- hydroxylated bixbyite Y2O3(111), with 3.1 bridging OH per nm², etch step *Y + *OH + HF(g) + NH3(g) → *Y-F + H2O(g) + NH3(g) (HF turning OH into H2O, with NH3 as the proton's relay), 1.94 nm² cell: r²SCAN+rVV10 length of the newly formed Y-F bond in the product 2.35 angstrom